Relaxed structures from a DFT study of Rh(EtCp)(cod) adsorbed on Rh(100)

They can include metastable forms and reference structures, such as a clean host or a free molecule. Learned potentials proposed many of the starting structures, and made any amorphous part.

A slab (C15H21Rh126), relaxed in rev-vdW-DF2 with the first 75 atoms held:
162
Lattice="13.4753 0 0 0 13.4753 0 0 0 30" pbc="T T F"
Rh 0 0 6
Rh 2.695 0 6
Rh 5.39 0 6
Rh 8.085 0 6
Rh 10.78 0 6
Rh 0 2.695 6
Rh 2.695 2.695 6
Rh 5.39 2.695 6
Rh 8.085 2.695 6
Rh 10.78 2.695 6
Rh 0 5.39 6
Rh 2.695 5.39 6
Rh 5.39 5.39 6
Rh 8.085 5.39 6
Rh 10.78 5.39 6
Rh 0 8.085 6
Rh 2.695 8.085 6
Rh 5.39 8.085 6
Rh 8.085 8.085 6
Rh 10.78 8.085 6
Rh 0 10.78 6
Rh 2.695 10.78 6
Rh 5.39 10.78 6
Rh 8.085 10.78 6
Rh 10.78 10.78 6
Rh 1.348 1.348 7.906
Rh 4.043 1.348 7.906
Rh 6.738 1.348 7.906
Rh 9.433 1.348 7.906
Rh 12.128 1.348 7.906
Rh 1.348 4.043 7.906
Rh 4.043 4.043 7.906
Rh 6.738 4.043 7.906
Rh 9.433 4.043 7.906
Rh 12.128 4.043 7.906
Rh 1.348 6.738 7.906
Rh 4.043 6.738 7.906
Rh 6.738 6.738 7.906
Rh 9.433 6.738 7.906
Rh 12.128 6.738 7.906
Rh 1.348 9.433 7.906
Rh 4.043 9.433 7.906
Rh 6.738 9.433 7.906
Rh 9.433 9.433 7.906
Rh 12.128 9.433 7.906
Rh 1.348 12.128 7.906
Rh 4.043 12.128 7.906
Rh 6.738 12.128 7.906
Rh 9.433 12.128 7.906
Rh 12.128 12.128 7.906
Rh 0 0 9.811
Rh 2.695 0 9.811
Rh 5.39 0 9.811
Rh 8.085 0 9.811
Rh 10.78 0 9.811
Rh 0 2.695 9.811
Rh 2.695 2.695 9.811
Rh 5.39 2.695 9.811
Rh 8.085 2.695 9.811
Rh 10.78 2.695 9.811
Rh 0 5.39 9.811
Rh 2.695 5.39 9.811
Rh 5.39 5.39 9.811
Rh 8.085 5.39 9.811
Rh 10.78 5.39 9.811
Rh 0 8.085 9.811
Rh 2.695 8.085 9.811
Rh 5.39 8.085 9.811
Rh 8.085 8.085 9.811
Rh 10.78 8.085 9.811
Rh 0 10.78 9.811
Rh 2.695 10.78 9.811
Rh 5.39 10.78 9.811
Rh 8.085 10.78 9.811
Rh 10.78 10.78 9.811
Rh 1.352 1.348 11.728
Rh 9.429 1.346 11.737
Rh 6.742 1.351 11.736
Rh 12.127 1.352 11.727
Rh 1.346 4.043 11.731
Rh 4.04 4.04 11.726
Rh 6.739 4.045 11.722
Rh 9.438 4.045 11.726
Rh 12.129 4.044 11.733
Rh 1.345 6.735 11.732
Rh 4.04 6.738 11.728
Rh 6.737 6.738 11.725
Rh 9.434 6.741 11.729
Rh 12.128 6.737 11.733
Rh 1.343 9.428 11.723
Rh 4.043 9.435 11.738
Rh 6.736 9.43 11.734
Rh 9.431 9.435 11.738
Rh 12.124 9.429 11.728
Rh 1.346 12.126 11.723
Rh 4.046 12.128 11.748
Rh 6.729 12.136 11.729
Rh 9.429 12.129 11.738
Rh 12.126 12.127 11.724
Rh 4.06 1.333 11.75
Rh 2.667 10.765 13.547
Rh 8.098 0.017 13.591
Rh 10.8 -0.001 13.55
Rh 13.47 0 13.555
Rh 0.002 2.692 13.558
Rh 2.696 2.698 13.556
Rh 5.393 2.722 13.551
Rh 8.089 2.725 13.551
Rh 10.78 2.694 13.559
Rh 0 5.389 13.559
Rh 2.697 5.389 13.557
Rh 5.39 5.391 13.557
Rh 8.085 5.392 13.556
Rh 10.778 5.391 13.559
Rh -0.001 8.086 13.559
Rh 2.695 8.083 13.556
Rh 5.389 8.066 13.555
Rh 8.083 8.071 13.554
Rh 10.778 8.087 13.559
Rh 5.383 10.78 13.604
Rh 8.069 10.787 13.593
Rh 10.794 10.781 13.556
Rh 13.471 10.78 13.556
Rh 2.668 13.473 13.555
Rh 5.369 0.028 13.686
C 7.348 11.313 15.577
H 3.179 12.763 15.58
C 6.447 0.06 15.74
C 5.867 11.237 15.69
C 7.691 12.754 15.706
C 5.326 12.609 15.832
H 8.697 13.154 15.885
H 6.415 1.111 16.023
H 7.988 10.524 16.004
H 5.364 10.372 16.139
H 3.959 1.61 16.195
C 3.951 12.916 16.384
C 3.788 0.84 16.967
H 3.694 12.144 17.133
H 2.766 0.977 17.345
Rh 6.917 12.236 17.712
H 4.493 1.019 17.794
H 9.561 12.054 17.898
H 8.577 0.725 18.377
C 8.782 12.079 18.673
H 9.098 10.011 19.031
H 5.698 10.223 18.964
C 8.208 13.349 18.964
H 4.628 12.377 19.081
C 6.293 11.049 19.371
C 5.668 12.321 19.424
C 8.81 10.898 19.617
H 5.559 0.884 20.015
C 7.604 0.23 20.315
C 7.443 10.642 20.281
C 6.084 13.449 20.346
H 9.603 11.029 20.38
H 7.8 1.291 20.529
H 7.351 9.573 20.526
H 8.113 13.136 21.107
H 7.366 11.181 21.237
H 5.739 13.255 21.379

A slab (C15H21Rh126), relaxed in rev-vdW-DF2 with the first 75 atoms held:
162
Lattice="13.4753 0 0 0 13.4753 0 0 0 30" pbc="T T F"
Rh 0 0 6
Rh 2.695 0 6
Rh 5.39 0 6
Rh 8.085 0 6
Rh 10.78 0 6
Rh 0 2.695 6
Rh 2.695 2.695 6
Rh 5.39 2.695 6
Rh 8.085 2.695 6
Rh 10.78 2.695 6
Rh 0 5.39 6
Rh 2.695 5.39 6
Rh 5.39 5.39 6
Rh 8.085 5.39 6
Rh 10.78 5.39 6
Rh 0 8.085 6
Rh 2.695 8.085 6
Rh 5.39 8.085 6
Rh 8.085 8.085 6
Rh 10.78 8.085 6
Rh 0 10.78 6
Rh 2.695 10.78 6
Rh 5.39 10.78 6
Rh 8.085 10.78 6
Rh 10.78 10.78 6
Rh 1.348 1.348 7.906
Rh 4.043 1.348 7.906
Rh 6.738 1.348 7.906
Rh 9.433 1.348 7.906
Rh 12.128 1.348 7.906
Rh 1.348 4.043 7.906
Rh 4.043 4.043 7.906
Rh 6.738 4.043 7.906
Rh 9.433 4.043 7.906
Rh 12.128 4.043 7.906
Rh 1.348 6.738 7.906
Rh 4.043 6.738 7.906
Rh 6.738 6.738 7.906
Rh 9.433 6.738 7.906
Rh 12.128 6.738 7.906
Rh 1.348 9.433 7.906
Rh 4.043 9.433 7.906
Rh 6.738 9.433 7.906
Rh 9.433 9.433 7.906
Rh 12.128 9.433 7.906
Rh 1.348 12.128 7.906
Rh 4.043 12.128 7.906
Rh 6.738 12.128 7.906
Rh 9.433 12.128 7.906
Rh 12.128 12.128 7.906
Rh 0 0 9.811
Rh 2.695 0 9.811
Rh 5.39 0 9.811
Rh 8.085 0 9.811
Rh 10.78 0 9.811
Rh 0 2.695 9.811
Rh 2.695 2.695 9.811
Rh 5.39 2.695 9.811
Rh 8.085 2.695 9.811
Rh 10.78 2.695 9.811
Rh 0 5.39 9.811
Rh 2.695 5.39 9.811
Rh 5.39 5.39 9.811
Rh 8.085 5.39 9.811
Rh 10.78 5.39 9.811
Rh 0 8.085 9.811
Rh 2.695 8.085 9.811
Rh 5.39 8.085 9.811
Rh 8.085 8.085 9.811
Rh 10.78 8.085 9.811
Rh 0 10.78 9.811
Rh 2.695 10.78 9.811
Rh 5.39 10.78 9.811
Rh 8.085 10.78 9.811
Rh 10.78 10.78 9.811
Rh 6.737 1.344 11.727
Rh 9.434 1.343 11.727
Rh 1.347 1.351 11.743
Rh 4.035 1.353 11.74
Rh 12.14 1.358 11.746
Rh 1.346 4.036 11.728
Rh 4.044 4.044 11.738
Rh 6.738 4.043 11.724
Rh 9.432 4.044 11.724
Rh 12.128 4.041 11.743
Rh 1.345 6.739 11.734
Rh 4.043 6.737 11.738
Rh 6.737 6.741 11.727
Rh 9.432 6.741 11.726
Rh 12.13 6.733 11.744
Rh 1.348 9.434 11.724
Rh 4.044 9.432 11.729
Rh 6.738 9.435 11.732
Rh 9.431 9.436 11.73
Rh 12.127 9.432 11.727
Rh 1.348 12.128 11.724
Rh 4.048 12.128 11.725
Rh 6.739 12.128 11.733
Rh 9.432 12.128 11.732
Rh 12.124 12.13 11.725
Rh 5.413 2.697 13.549
Rh 5.389 0.001 13.559
Rh 8.085 0.002 13.558
Rh 10.781 0 13.559
Rh 2.72 2.681 13.599
Rh 8.085 2.695 13.556
Rh 10.753 2.694 13.55
Rh 13.433 2.681 13.648
Rh 0.017 5.386 13.607
Rh 2.686 5.397 13.601
Rh 5.409 5.392 13.556
Rh 8.082 5.391 13.557
Rh 10.753 5.39 13.559
Rh 0.001 8.104 13.557
Rh 2.696 8.1 13.551
Rh 5.391 8.084 13.558
Rh 8.085 8.084 13.558
Rh 10.778 8.092 13.551
Rh -0.001 10.782 13.557
Rh 2.695 10.78 13.556
Rh 5.388 10.781 13.558
Rh 8.086 10.781 13.559
Rh 10.783 10.782 13.557
Rh 0 13.449 13.551
Rh 2.699 13.449 13.552
C 1.156 2.755 15.624
C 2.05 4.99 15.616
C 2.396 3.55 15.702
C 0.56 5.098 15.701
H 1.097 1.688 15.847
C 0.059 3.709 15.803
H 11.335 6.046 15.793
H 3.407 3.162 15.87
H 0.115 7.2 15.891
H 12.508 3.443 16.058
H 2.67 5.737 16.13
C 13.402 6.263 16.461
C 11.911 6.13 16.74
H 11.673 5.244 17.348
H 11.534 7.019 17.266
H 0.474 6.396 17.415
Rh 1.44 3.587 17.708
H 3.567 1.996 17.9
H 3.857 4.284 18.599
C 2.876 2.375 18.663
H 12.719 2.486 18.74
H 1.99 0.452 18.779
C 3.057 3.717 19.091
H 12.997 4.851 19.065
C 0.166 2.812 19.234
C 0.336 4.206 19.419
C 2.188 1.292 19.463
C 0.857 1.76 20.088
H 0.19 0.894 20.206
H 2.869 0.897 20.241
H 1.334 5.916 20.183
C 1.243 4.85 20.445
C 2.649 4.221 20.468
H 3.379 4.969 20.811
H 1.022 2.159 21.1
H 2.697 3.396 21.194
H 0.781 4.821 21.45

A slab (C15H21Rh126), relaxed in rev-vdW-DF2 with the first 75 atoms held:
162
Lattice="13.4753 0 0 0 13.4753 0 0 0 30" pbc="T T F"
Rh 0 0 6
Rh 2.695 0 6
Rh 5.39 0 6
Rh 8.085 0 6
Rh 10.78 0 6
Rh 0 2.695 6
Rh 2.695 2.695 6
Rh 5.39 2.695 6
Rh 8.085 2.695 6
Rh 10.78 2.695 6
Rh 0 5.39 6
Rh 2.695 5.39 6
Rh 5.39 5.39 6
Rh 8.085 5.39 6
Rh 10.78 5.39 6
Rh 0 8.085 6
Rh 2.695 8.085 6
Rh 5.39 8.085 6
Rh 8.085 8.085 6
Rh 10.78 8.085 6
Rh 0 10.78 6
Rh 2.695 10.78 6
Rh 5.39 10.78 6
Rh 8.085 10.78 6
Rh 10.78 10.78 6
Rh 1.348 1.348 7.906
Rh 4.043 1.348 7.906
Rh 6.738 1.348 7.906
Rh 9.433 1.348 7.906
Rh 12.128 1.348 7.906
Rh 1.348 4.043 7.906
Rh 4.043 4.043 7.906
Rh 6.738 4.043 7.906
Rh 9.433 4.043 7.906
Rh 12.128 4.043 7.906
Rh 1.348 6.738 7.906
Rh 4.043 6.738 7.906
Rh 6.738 6.738 7.906
Rh 9.433 6.738 7.906
Rh 12.128 6.738 7.906
Rh 1.348 9.433 7.906
Rh 4.043 9.433 7.906
Rh 6.738 9.433 7.906
Rh 9.433 9.433 7.906
Rh 12.128 9.433 7.906
Rh 1.348 12.128 7.906
Rh 4.043 12.128 7.906
Rh 6.738 12.128 7.906
Rh 9.433 12.128 7.906
Rh 12.128 12.128 7.906
Rh 0 0 9.811
Rh 2.695 0 9.811
Rh 5.39 0 9.811
Rh 8.085 0 9.811
Rh 10.78 0 9.811
Rh 0 2.695 9.811
Rh 2.695 2.695 9.811
Rh 5.39 2.695 9.811
Rh 8.085 2.695 9.811
Rh 10.78 2.695 9.811
Rh 0 5.39 9.811
Rh 2.695 5.39 9.811
Rh 5.39 5.39 9.811
Rh 8.085 5.39 9.811
Rh 10.78 5.39 9.811
Rh 0 8.085 9.811
Rh 2.695 8.085 9.811
Rh 5.39 8.085 9.811
Rh 8.085 8.085 9.811
Rh 10.78 8.085 9.811
Rh 0 10.78 9.811
Rh 2.695 10.78 9.811
Rh 5.39 10.78 9.811
Rh 8.085 10.78 9.811
Rh 10.78 10.78 9.811
Rh 4.045 1.343 11.741
Rh 9.434 1.349 11.736
Rh 1.349 1.35 11.729
Rh 6.737 1.351 11.734
Rh 12.128 1.35 11.728
Rh 1.346 4.042 11.733
Rh 4.039 4.039 11.728
Rh 6.738 4.044 11.724
Rh 9.435 4.041 11.729
Rh 12.129 4.043 11.733
Rh 1.345 6.735 11.73
Rh 4.036 6.734 11.721
Rh 6.737 6.741 11.724
Rh 9.438 6.736 11.725
Rh 12.13 6.736 11.732
Rh 1.348 9.431 11.726
Rh 4.046 9.438 11.738
Rh 9.427 9.437 11.742
Rh 12.127 9.43 11.728
Rh 1.347 12.128 11.725
Rh 4.043 12.125 11.738
Rh 6.737 12.12 11.728
Rh 9.437 12.127 11.733
Rh 12.131 12.128 11.724
Rh 6.736 9.442 11.759
Rh 5.374 8.056 13.545
Rh -0.001 0.001 13.557
Rh 2.675 -0.001 13.556
Rh 10.798 0.002 13.553
Rh 0 2.693 13.559
Rh 2.697 2.693 13.56
Rh 5.392 2.716 13.555
Rh 8.084 2.713 13.554
Rh 10.779 2.694 13.559
Rh 0 5.39 13.559
Rh 2.697 5.391 13.559
Rh 5.389 5.389 13.553
Rh 8.084 5.39 13.556
Rh 10.779 5.391 13.558
Rh 0 8.087 13.557
Rh 2.69 8.084 13.554
Rh 8.092 8.058 13.558
Rh 10.782 8.084 13.558
Rh 0.002 10.779 13.557
Rh 2.675 10.779 13.554
Rh 5.372 10.772 13.632
Rh 8.118 10.79 13.626
Rh 10.806 10.782 13.552
Rh 5.39 13.474 13.594
Rh 8.077 13.466 13.581
C 7.522 12.883 15.586
H 7.389 8.615 15.674
C 6.035 12.836 15.664
C 5.619 11.422 15.772
C 7.984 11.492 15.773
H 5.389 0.224 15.893
H 8.094 0.26 15.986
H 4.914 8.522 15.966
C 6.828 10.65 16.062
H 4.621 11.131 16.11
H 8.99 11.256 16.128
C 6.913 9.211 16.494
C 5.58 8.566 16.852
H 5.73 7.534 17.196
H 7.628 9.137 17.332
H 5.044 9.124 17.636
Rh 6.682 12.237 17.734
H 6.908 1.417 17.927
H 4.751 0.471 18.407
C 6.869 0.646 18.708
C 5.595 0.095 18.997
H 8.667 10.986 18.995
H 8.945 0.909 19.053
H 6.502 9.953 19.119
C 6.569 10.996 19.447
C 7.852 11.599 19.398
C 8.056 0.641 19.645
H 4.52 10.943 19.999
C 8.285 12.742 20.305
C 5.229 12.961 20.342
H 7.95 1.433 20.411
C 5.439 11.435 20.354
H 9.352 12.629 20.546
H 4.176 13.186 20.565
H 5.818 13.442 21.137
H 7.748 12.675 21.264
H 5.604 11.069 21.385

A slab (C15H21Rh126), relaxed in rev-vdW-DF2 with the first 75 atoms held:
162
Lattice="13.4753 0 0 0 13.4753 0 0 0 30" pbc="T T F"
Rh 0 0 6
Rh 2.695 0 6
Rh 5.39 0 6
Rh 8.085 0 6
Rh 10.78 0 6
Rh 0 2.695 6
Rh 2.695 2.695 6
Rh 5.39 2.695 6
Rh 8.085 2.695 6
Rh 10.78 2.695 6
Rh 0 5.39 6
Rh 2.695 5.39 6
Rh 5.39 5.39 6
Rh 8.085 5.39 6
Rh 10.78 5.39 6
Rh 0 8.085 6
Rh 2.695 8.085 6
Rh 5.39 8.085 6
Rh 8.085 8.085 6
Rh 10.78 8.085 6
Rh 0 10.78 6
Rh 2.695 10.78 6
Rh 5.39 10.78 6
Rh 8.085 10.78 6
Rh 10.78 10.78 6
Rh 1.348 1.348 7.906
Rh 4.043 1.348 7.906
Rh 6.738 1.348 7.906
Rh 9.433 1.348 7.906
Rh 12.128 1.348 7.906
Rh 1.348 4.043 7.906
Rh 4.043 4.043 7.906
Rh 6.738 4.043 7.906
Rh 9.433 4.043 7.906
Rh 12.128 4.043 7.906
Rh 1.348 6.738 7.906
Rh 4.043 6.738 7.906
Rh 6.738 6.738 7.906
Rh 9.433 6.738 7.906
Rh 12.128 6.738 7.906
Rh 1.348 9.433 7.906
Rh 4.043 9.433 7.906
Rh 6.738 9.433 7.906
Rh 9.433 9.433 7.906
Rh 12.128 9.433 7.906
Rh 1.348 12.128 7.906
Rh 4.043 12.128 7.906
Rh 6.738 12.128 7.906
Rh 9.433 12.128 7.906
Rh 12.128 12.128 7.906
Rh 0 0 9.811
Rh 2.695 0 9.811
Rh 5.39 0 9.811
Rh 8.085 0 9.811
Rh 10.78 0 9.811
Rh 0 2.695 9.811
Rh 2.695 2.695 9.811
Rh 5.39 2.695 9.811
Rh 8.085 2.695 9.811
Rh 10.78 2.695 9.811
Rh 0 5.39 9.811
Rh 2.695 5.39 9.811
Rh 5.39 5.39 9.811
Rh 8.085 5.39 9.811
Rh 10.78 5.39 9.811
Rh 0 8.085 9.811
Rh 2.695 8.085 9.811
Rh 5.39 8.085 9.811
Rh 8.085 8.085 9.811
Rh 10.78 8.085 9.811
Rh 0 10.78 9.811
Rh 2.695 10.78 9.811
Rh 5.39 10.78 9.811
Rh 8.085 10.78 9.811
Rh 10.78 10.78 9.811
Rh 1.348 1.347 11.724
Rh 9.432 1.35 11.731
Rh 12.126 1.344 11.729
Rh 4.048 1.352 11.723
Rh 6.74 1.35 11.731
Rh 1.348 4.043 11.724
Rh 4.046 4.047 11.729
Rh 6.738 4.043 11.733
Rh 9.431 4.042 11.733
Rh 12.125 4.043 11.727
Rh 1.347 6.738 11.735
Rh 4.039 6.742 11.742
Rh 6.735 6.736 11.73
Rh 9.431 6.733 11.726
Rh 12.125 6.737 11.735
Rh 1.343 9.442 11.726
Rh 4.046 9.435 11.736
Rh 6.739 9.432 11.726
Rh 9.432 9.432 11.723
Rh 12.127 9.432 11.742
Rh 1.349 12.124 11.744
Rh 4.042 12.127 11.737
Rh 6.738 12.13 11.727
Rh 9.435 12.132 11.726
Rh 12.14 12.112 11.749
Rh 2.713 0.025 13.545
Rh 5.393 0 13.556
Rh 8.085 -0.001 13.557
Rh 13.472 0.029 13.558
Rh 0 2.702 13.556
Rh 2.695 2.697 13.556
Rh 5.388 2.695 13.559
Rh 8.086 2.695 13.559
Rh 10.783 2.694 13.558
Rh -0.001 5.374 13.55
Rh 2.694 5.373 13.556
Rh 5.388 5.393 13.56
Rh 8.085 5.392 13.559
Rh 10.78 5.391 13.558
Rh 2.69 8.102 13.597
Rh 5.408 8.088 13.556
Rh 8.085 8.085 13.557
Rh 10.756 8.082 13.553
Rh 13.471 8.083 13.588
Rh 2.705 10.78 13.605
Rh 5.41 10.781 13.555
Rh 8.085 10.781 13.557
Rh 10.751 10.779 13.554
Rh 10.775 13.474 13.556
Rh 13.45 10.794 13.673
H 0.367 12.939 15.512
C 0.639 8.463 15.613
C 2.093 8.76 15.63
C 2.269 10.24 15.669
C 13.438 9.757 15.849
C 0.934 10.851 15.82
H 0.239 7.513 15.993
H 2.851 8.055 15.999
H 12.375 9.868 16.064
H 3.161 10.689 16.119
C 0.677 12.247 16.349
H 2.707 13.037 16.331
H 13.266 12.224 17.003
C 1.87 12.901 17.039
H 1.592 0.423 17.408
Rh 1.177 9.327 17.713
H 2.227 12.294 17.886
H 3.126 7.625 18.38
H 12.271 8.486 18.508
H 12.674 10.853 18.647
H 3.5 9.951 18.869
C 2.369 8.131 18.993
C 13.142 8.803 19.095
H 1.337 6.289 19.2
C 13.391 10.202 19.164
C 2.598 9.497 19.297
C 1.497 7.196 19.802
H 0.896 11.92 19.936
C 0.131 7.817 20.157
H 12.858 7.017 20.26
C 0.704 10.885 20.259
C 2.047 10.183 20.54
H 2.027 6.866 20.717
H 2.778 10.923 20.899
H 0.174 8.323 21.134
H 0.098 10.962 21.183
H 1.94 9.445 21.35

A slab (C15H21Rh126), relaxed in rev-vdW-DF2 with the first 75 atoms held:
162
Lattice="13.4753 0 0 0 13.4753 0 0 0 30" pbc="T T F"
Rh 0 0 6
Rh 2.695 0 6
Rh 5.39 0 6
Rh 8.085 0 6
Rh 10.78 0 6
Rh 0 2.695 6
Rh 2.695 2.695 6
Rh 5.39 2.695 6
Rh 8.085 2.695 6
Rh 10.78 2.695 6
Rh 0 5.39 6
Rh 2.695 5.39 6
Rh 5.39 5.39 6
Rh 8.085 5.39 6
Rh 10.78 5.39 6
Rh 0 8.085 6
Rh 2.695 8.085 6
Rh 5.39 8.085 6
Rh 8.085 8.085 6
Rh 10.78 8.085 6
Rh 0 10.78 6
Rh 2.695 10.78 6
Rh 5.39 10.78 6
Rh 8.085 10.78 6
Rh 10.78 10.78 6
Rh 1.348 1.348 7.906
Rh 4.043 1.348 7.906
Rh 6.738 1.348 7.906
Rh 9.433 1.348 7.906
Rh 12.128 1.348 7.906
Rh 1.348 4.043 7.906
Rh 4.043 4.043 7.906
Rh 6.738 4.043 7.906
Rh 9.433 4.043 7.906
Rh 12.128 4.043 7.906
Rh 1.348 6.738 7.906
Rh 4.043 6.738 7.906
Rh 6.738 6.738 7.906
Rh 9.433 6.738 7.906
Rh 12.128 6.738 7.906
Rh 1.348 9.433 7.906
Rh 4.043 9.433 7.906
Rh 6.738 9.433 7.906
Rh 9.433 9.433 7.906
Rh 12.128 9.433 7.906
Rh 1.348 12.128 7.906
Rh 4.043 12.128 7.906
Rh 6.738 12.128 7.906
Rh 9.433 12.128 7.906
Rh 12.128 12.128 7.906
Rh 0 0 9.811
Rh 2.695 0 9.811
Rh 5.39 0 9.811
Rh 8.085 0 9.811
Rh 10.78 0 9.811
Rh 0 2.695 9.811
Rh 2.695 2.695 9.811
Rh 5.39 2.695 9.811
Rh 8.085 2.695 9.811
Rh 10.78 2.695 9.811
Rh 0 5.39 9.811
Rh 2.695 5.39 9.811
Rh 5.39 5.39 9.811
Rh 8.085 5.39 9.811
Rh 10.78 5.39 9.811
Rh 0 8.085 9.811
Rh 2.695 8.085 9.811
Rh 5.39 8.085 9.811
Rh 8.085 8.085 9.811
Rh 10.78 8.085 9.811
Rh 0 10.78 9.811
Rh 2.695 10.78 9.811
Rh 5.39 10.78 9.811
Rh 8.085 10.78 9.811
Rh 10.78 10.78 9.811
Rh 9.43 1.348 11.725
Rh 4.028 1.359 11.749
Rh 6.734 1.351 11.725
Rh 12.141 1.355 11.749
Rh 6.732 4.04 11.728
Rh 9.432 4.043 11.726
Rh 12.129 4.04 11.743
Rh 1.349 6.737 11.736
Rh 4.042 6.736 11.727
Rh 6.741 6.739 11.725
Rh 9.438 6.738 11.728
Rh 12.139 6.723 11.742
Rh 1.347 9.434 11.713
Rh 4.05 9.436 11.718
Rh 6.741 9.434 11.728
Rh 9.429 9.432 11.725
Rh 12.122 9.43 11.716
Rh 1.349 12.136 11.723
Rh 4.049 12.132 11.717
Rh 6.74 12.127 11.726
Rh 9.429 12.126 11.726
Rh 12.121 12.13 11.718
Rh 1.351 1.362 11.753
Rh 1.345 4.035 11.758
Rh 4.029 4.038 11.757
Rh 5.418 5.396 13.544
Rh 2.702 8.132 13.536
Rh 10.777 8.094 13.547
Rh 13.47 8.117 13.543
Rh 2.701 10.784 13.539
Rh 13.464 10.774 13.531
Rh 5.403 13.472 13.546
Rh 10.764 13.469 13.545
Rh 8.082 0.003 13.554
Rh 5.394 2.692 13.56
Rh 8.081 2.697 13.558
Rh 10.759 2.693 13.552
Rh 13.443 2.652 13.644
Rh 8.089 5.389 13.555
Rh 10.768 5.388 13.557
Rh 5.395 8.09 13.553
Rh 8.087 8.082 13.554
Rh 5.39 10.784 13.555
Rh 8.086 10.782 13.556
Rh 10.782 10.781 13.554
Rh 13.464 13.416 13.582
Rh 2.728 13.452 13.567
Rh 2.66 2.724 13.731
Rh 0.001 5.442 13.66
Rh 2.749 5.477 13.654
Rh 1.324 1.155 15.514
C 0.4 4.234 15.521
C 1.729 3.54 15.554
C 2.742 4.614 15.652
C 0.606 5.668 15.689
C 2.069 5.884 15.676
H 12.457 13.087 15.692
H 11.239 5.963 15.825
H 2.043 11.195 15.796
H 3.591 13.006 15.852
H 13.005 3.756 15.977
H 3.746 4.44 16.038
H 13.196 7.591 16.049
H 2.513 6.793 16.091
H 1.807 2.812 16.42
C 13.291 13.268 16.396
C 13.212 6.586 16.525
C 2.672 13.115 16.451
H 13.359 11.14 16.553
H 12.444 1.721 16.708
C 1.925 11.832 16.702
C 11.787 6.113 16.78
C 13.257 1.055 17.028
C 0.419 12.004 16.982
H 3.422 1.482 17.211
C 2.594 0.766 17.286
H 11.762 5.159 17.33
H 11.226 6.858 17.36
H 0.252 6.729 17.496
H 2.419 11.271 17.52
H 0.22 11.984 18.068
C 0.374 1.371 18.381
H 0.413 2.468 18.487
C 1.789 0.788 18.574
H 1.725 13.241 18.977
H 13.177 1.013 19.184
H 2.327 1.383 19.327
